crystal, space group, case, method, remark, result
InGaZnO4 (indium gallium zinc oxide), "P2/m, no. 10", "aluminum incorporated on the gallium sublattice neighboring a hydrogen interstitial defect, Ga and Zn ordered in rows, charge +1, atom: O with 1 H at 0.97 Å, 1 Al at 1.86 Å and 2 Zn at 2.11 to 2.12 Å, 1.0 Å from the defect", PBEsol ΔSCF on r²SCAN geometries, such values missed their lab check, oxygen 1s core-electron binding energy minus its value at the same site in the defect-free lattice 2.14 eV; O 1s binding energy minus its site-averaged value in the defect-free lattice 2.24 eV
rutile GeO2, P42/mnm, "interstitial Si, in the lowest form on its migration path", HSE06 hybrid DFT, not checked against measurements, "minimum principal component of the elastic dipole tensor, charge state +4, Fermi level at the valence band maximum (positive for expansion) 21.7 eV; median eigenvalue of P_ij for q = +4 and E_F = E_v (positive = lattice expansion) 27.5 eV; P_max(q = +4, E_F = E_VBM), largest eigenvalue of the elastic dipole tensor (positive = expansion) 39.6 eV"
Zn(CHO2)(H2O)5⁺ (aq), -, "octahedral, singlet, ligand bound by 1 carboxyl O; ligand, in any protonation state: formate", ωB97M-V/SMD//B3LYP-D4 with no outer waters, -, "HOMO energy -10.442 eV; LUMO energy level (E_LUMO, potentially a diffuse state) 0.414 eV; implicit-solvent free energy of solvation -354.2 kJ mol⁻¹; dipole moment in the center-of-mass frame 13.80 D"
"H-terminated Si(001)-(2×1) apart from the reaction site, with one subsurface Ga atom directly below the reaction site", -, "reaction Si2H6(g) → SiH3* + SiH3* (dissociative adsorption) at the two atoms of one dimer (bare Si and bare Si), lateral cell area of 2.36 nm²", HSE06-D3(BJ)//r²SCAN+rVV10, not checked against measurements, "adsorption energy prior to reaction, negative for binding -0.64 eV; energy of the product relative to the separated reactants -2.04 eV"
rupture of the Si–N linkage of Si(NH2)2(OH)–N(SiH3)2 (a molecular model of silicon nitride) by HF and H3O⁺ acting together in water, -, "with 3 extra water molecules treated explicitly, 1 mol L⁻¹ preassembled etchant, via an associative pathway", r²SCAN-D4/SMD//B3LYP-D4, "this method missed its lab check; the change with temperature is unreliable; probably overstates the barrier, as another protonated group would leave first; ωB97M-V's Si-N barriers are far below those from measured etch rates", log10 of the pseudo-first-order Eyring rate constant per bond in s⁻¹ at 80 °C and 1 mol/L preassociated etchant 7.9
neutral Ti atom interacting with a neutral Os atom in vacuum, -, "lowest-energy state found, with respect to the isolated atoms", scalar-relativistic ωB97M-V, not checked against measurements, interaction energy at a separation of 0.3 Å 9368.6 eV; interaction energy at a separation of 0.35 Å 6261.1 eV; interaction energy at a separation of 0.4 Å 4279.6 eV; interaction energy at a separation of 0.45 Å 2994.4 eV; interaction energy at a separation of 0.5 Å 2150.8 eV; interaction energy at a separation of 0.6 Å 1179.0 eV
gaseous Hf(SiMe3)(OMe)3, -, name: trimethoxo(trimethylsilyl)hafnium, PBE0-D3(BJ)//ωB97X-D3(BJ), not checked against measurements, vertical ionization energy 7.51 eV; adiabatic ionization energy 6.82 eV
amorphous HfO2 on amorphous InGaZn4O7, -, Ga atom (bonded to 3 O at 1.80 to 1.87 Å and 1 F at 1.91 Å; bonded to the added F; 0.4 Å into the amorphous InGaZn4O7 from the interface) at an O vacancy with added F (charge +1; 0.3 Å into the amorphous InGaZn4O7 from the interface) in a stack, HSE06 hybrid DFT, one small model of the interface, ground-state Ga partial charge from intrinsic atomic orbitals 1.00 e
electron-impact cracking of TiF(OH) gas to Ti(OH)⁺ + F + 2e⁻, -, -, ωB97M-V//ωB97X-D3(BJ), not checked against measurements, thermodynamic threshold (T = 0 K) 12.91 eV
"O-adsorbed Cu(111) (θ = 27.3 O/nm², initially adsorbate-free surface)", -, "reaction O(g) → O(surface), A = 0.66 nm² per surface cell", rev-vdW-DF2//r²SCAN+rVV10, "r2SCAN+rVV10 missed its lab check; a rebuilt layer, which a real surface needn't reach; its electronic state is in doubt", "avg. reaction energy, zero to current coverage -4.42 eV"
wurtzite GaN with La on 33.3% of the cation sites, -, "(0001) film at +1% biaxial strain, one quasi-random Ga32La16N48 cell", DFT-LDA, not checked against measurements, a lattice parameter 3.428 Å; c-axis length 5.411 Å
rutile TiO2 with 1 Ti replaced by Al and 1 by Ta in a supercell of 8 formula units, -, "lowest-energy configuration found, (001) film under -2% biaxial strain, space group Cm, ideal rutile axes with a ≤ b", DFT-LDA, "the same calculation in r2SCAN+rVV10 missed its lab check; the cell is polar, so this may be a frozen ferroelectric's response; r2SCAN+rVV10 missed a lab check of how strain shifts anatase's soft mode; undoped rutile TiO2 comes out much too soft", "soft-mode frequency along the a axis 114 1/cm; b-axis soft-mode frequency 114 1/cm; polar soft-mode frequency ω_SM along c 131 1/cm; soft-mode fraction of the ionic dielectric tensor component ε_ion,aa 0.34; soft-mode dielectric strength normalised to the sum over all polar phonons (E ∥ b) 0.34; c-axis soft-mode contribution normalized to the c-axis ionic dielectric constant 0.11"
the gas-phase dissociative electron attachment e⁻ + TaCl2 → TaCl⁻ + Cl, -, -, ωB97M-V//ωB97X-D3(BJ), "not checked against measurements; includes a large, rough spin-orbit shift; a ground state's spin is unsure", thermodynamic threshold (T = 0 K) 3.79 eV
amorphous Si3N4 with 4.3×10¹⁴ cm⁻² NH2 and 4.3×10¹⁴ cm⁻² NH, -, "dicarbonyl(cyclopentadienyl)(ethyl)ruthenium adsorbed on a full inhibitor layer of acetylacetone (enol) (bound by Hacac + NH2* → C5H7O2* + NH3; 3.4 per nm²), less one molecule per cell,, 1.16 nm² slab cell, gas phase at 10 Pa", transition-state theory on ωB97M-V//r²SCAN+rVV10, not checked against measurements; one patch of a glass that a learned potential made; the slab has a lower form; with estimated vibrations, "base-10 logarithm of the equilibrium fractional coverage of the intact adsorbate at 250 °C, without reactions -5.9"
monoclinic hafnium dioxide, "P21/c, no. 14", "iridium interstitial defect, μ_tot(q = +5) = 2 μB, μ_tot(q = +4) = 1 μB", DD-r²SCAN, an unsure charge correction; such values missed their lab check, "vertical transition energy for radiative electron capture, initial charge state +5 5.21 eV"
aqueous cleavage of the Si-Si bond of SiH(OSiH3)(SiH3)-SiH3 (a cluster model of silicon's native oxide) by water, -, "pure water, 3 explicit water molecules added, via the associative pathway", ωB97M-V/C-PCM//B3LYP-D4, this method missed its lab check, "activation free energy at 25 °C (largest rise from the reactants or any earlier minimum) 118.2 kJ mol⁻¹; log₁₀(k_TST/s⁻¹) per bond (pure H₂O, 25 °C) -7.9"
the aqueous cleavage of the Ge-Si bond of Ge(SiH3)(OH)2-SiH3 (a cluster model of SiGe) by water (helped by F⁻), -, "3 further explicit waters, etchant at 1 mol/L, associative path", B3LYP-D4/C-PCM, this method missed its lab check; ωB97M-V's barriers for Ge and SiGe are far above those from measured etch rates, ΔG(lower → upper point) at T = 25 °C using the barrier-determining pair from ωB97M-V 147.3 kJ mol⁻¹
ZrSiO4, I41/amd, "interstitial B, in the lowest form on its migration path", HSE06 hybrid DFT, not checked against measurements, "minimum principal component of the elastic dipole tensor, charge state +3, Fermi level at the valence band maximum (positive for expansion) 2.6 eV; median eigenvalue of P_ij for q = +3 and E_F = E_v (positive = lattice expansion) 7.9 eV; P_max(q = +3, E_F = E_VBM), largest eigenvalue of the elastic dipole tensor (positive = expansion) 13.3 eV"
gaseous LaCl3, -, name: lanthanum trichloride, ωB97M-V//ωB97X-D3(BJ), -, weight of Cl-centered 3p orbitals in the vertical-ionization hole orbital 96 %; RMS radius of the vertically ionized orbital 2.7 Å
gaseous SiH2(py), -, name: dihydrido(pyridine)silicon, ωB97M-V//ωB97X-D3(BJ), -, weight of Si-centered 3p orbitals in the vertical-ionization hole orbital 62 %; weight of Si-centered 3s orbitals in the vertical-ionization hole orbital 22 %; weight of H-centered 1s orbitals in the vertical-ionization hole orbital 9 %; weight of C-centered 2p orbitals in the vertical-ionization hole orbital 5 %; RMS radius of the vertically ionized orbital 1.8 Å
the gas-phase dissociative ionization e⁻ + RhCl2 → RhCl⁺ + Cl + 2 e⁻, -, -, ωB97M-V//ωB97X-D3(BJ), not checked against measurements, thermodynamic threshold (T = 0 K) 12.08 eV
clean AlAs(110), -, "reaction P (adatom) + As (top layer) → P (top layer) + As (adatom) (an adatom's exchange into the top layer), 1.36 nm² cell", rev-vdW-DF2//r²SCAN+rVV10, not checked against measurements, Δ_rE -0.16 eV; ΔE_r to the product at the lowest-energy site found -0.24 eV
amorphous InGaZnO_x (In/Ga/Zn molar ratio 5/1/3), -, "O atom (neighbours Zn at 1.96 Å (which has 3 O), In at 2.10 Å (6 O), Zn at 2.10 Å (5 O), In at 2.21 Å (5 O); 3.01 Å from the defect) at an O vacancy (charge +1; the missing O was bonded to 2 In and 2 Zn; nearest metals Zn at 1.7 Å, In at 2.1 Å, In at 2.2 Å, Zn at 2.9 Å and Zn at 3.4 Å)", r2SCAN meta-GGA, not checked against measurements; a learned potential made the glass; the structure isn't a minimum in HSE06; it may ionize in a larger cell; this form is never the stable one in HSE06, isotropic component of the ¹⁷O hyperfine tensor -40.5 MHz; ¹⁷O hyperfine coupling A_xx (smallest-magnitude principal value) -32.9 MHz; intermediate-magnitude ¹⁷O A-tensor principal component -33.2 MHz; ¹⁷O hyperfine coupling A_zz (largest-magnitude principal value) -55.3 MHz
amorphous InGaZnO_x (In/Ga/Zn molar ratio 4/1/1), -, "O atom (bonded to 3 In and 1 Ga; 3.85 Å from the defect) at interstitial H (charge -1; as a hydroxyl; nearest metals Zn at 2.3 Å, Ga at 2.5 Å, In at 2.5 Å, Zn at 2.7 Å and Ga at 2.8 Å)", r2SCAN meta-GGA, "not checked against measurements; a learned potential made the glass; it may ionize in a larger cell; metals trap two of the electrons, and in HSE06 such forms are almost never as stable as charge +1; without the cell's charged background, about 0.2 eV higher per unit of positive charge; with the core hole its sign may differ", "O 1s BE shift (initial state only) vs. mean O BE of the defect-free film 0.36 eV; O 1s binding energy shift without final-state effects, relative to the same atom in the absence of the defect -0.02 eV"
"Si(111), with one H on each top Si atom", -, "etch step (*Si)SiH2F → *SiH + SiHF(g) (SiHF leaving), 1.15 nm² cell", HSE06-D3(BJ)//r²SCAN+rVV10, r2SCAN+rVV10 missed its lab check on barriers; the products lie above the transition state; the saddle covers only part of the step; the saddle may be that of another motion, "activation energy barrier 2.03 eV; max_(i<j) (E_j − E_i) along the reaction path, including desorption 2.59 eV"
bcc elemental iron, "Im-3m, no. 229", substitutional gold, DFT (PBEsol), the same calculation in RPBE missed its lab check, triply degenerate eigenvalue of the elastic dipole tensor (> 0 for dilatation of the crystal) 11.6 eV
Zn(C2H2N3)(H2O)5⁺ (aq), -, "octahedral, singlet, ligand bound by 1 ring N; ligand, in any protonation state: 1,2,4-triazole", B3LYP-D4/C-PCM with no outer waters, -, maximum harmonic frequency ω_max 3830 1/cm
gaseous MoCl5, -, 10 Pa in a N2 background of 100 Pa, PBE0-D3(BJ), not checked against measurements; a ground state's spin is unsure, "log10 of the equilibrium monomer fraction at 100 °C, per formula unit 0.0; log10 of the equilibrium monomer fraction at 200 °C, per formula unit 0.0; log10 of the equilibrium monomer fraction at 300 °C, per formula unit 0.0; log10 of the equilibrium monomer fraction at 400 °C, per formula unit 0.0"
"4H-polytype SiC, (0001) surface with bilayer steps, remaining dangling bonds terminated by H", -, "reaction SiCl2(g) + CH3* → CH2(SiHCl2)* (insertion in a surface bond) at a surface C atom at a step's edge, H on an adjacent C, 2.62 nm² surface cell", r²SCAN+rVV10, -, "ΔE_ZPE of the intrinsic activation barrier (adsorbed state → TS) -0.12 eV; ZPE(TS) − ZPE(separated reactants) -0.10 eV; zero-point vibrational contribution to ΔE_ads in the pre-reaction state 0.03 eV; zero-point correction to ΔE_rxn, from the separated reactants to the product -0.01 eV"
uncovered (111) face of platinum, -, "Mo atom (in MoO2; bonded to 2 O, and to 4 Pt of the surface) of the adsorbed product of the step MoO2Cl* → MoO2* + Cl* (earlier: MoO2Cl2 dissociates at its bond to Cl), adsorption density 0.94 nm⁻²", PBEsol ΔSCF on r²SCAN+rVV10 geometries, not checked against measurements; the program warned about the relaxation's electronic state; the product may have lower forms; less sure for a transition metal in a compound, Mo 3d5/2 core-level shift relative to Mo bonded to 2 O and 2 Cl in gas-phase MoO2Cl2 after adding the work function of the adsorbate-free surface -4.18 eV
Rh, Fm-3m, Pt on Rh's site at the top of the slip by 1/6[11-2] on (111), r2SCAN meta-GGA, not checked against measurements, "E_seg at the site nearest the fault plane, negative for binding -0.058 eV; change in fault energy per 1% of sites, estimated for a dilute random solid solution -1.2 mJ/m²"
adsorbed CH3F on Al/Rh-terminated RhAl(110), -, -, rev-vdW-DF2, -, "ΔE_ZPE,ads 0.02 eV; adsorbate net charge from Bader charge analysis -0.09 e; work-function difference between the surface with and without the adsorbate, one adsorbate per 1.01 nm² -0.68 eV; highest harmonic wavenumber of the adsorbate 3072 1/cm"